Formula, Case, Theory, Bader partial charge of lead [e], Pb magnetic moment (Hirshfeld) [Bohr magnetons], Total magnetic moment [Bohr magnetons], Shortest Pb-Nb distance [Å]
one lead atom on an unsupported 1H-phase NbS2 monolayer with one sulfur vacancy on the upper side, "as adsorbed, incident from above", rev-vdW-DF2, 0.59, 0.00, 0, 3.25